{"formula": "orthorhombic SrAgIn2", "sg": "Cmcm", "case": "neutral In-site vacancy, 32-atom supercell, elemental reference states", "xc": "DFT-PBEsol", "defect formation energy [eV]": 1.2}
{"formula": "orthorhombic Zn4Se3Te", "sg": "Amm2", "case": "neutral antisite Te on the Se sublattice (site 1 of 2), 32-atom supercell, elemental reference states", "xc": "DFT-r2SCAN", "defect formation energy [eV]": 0.6}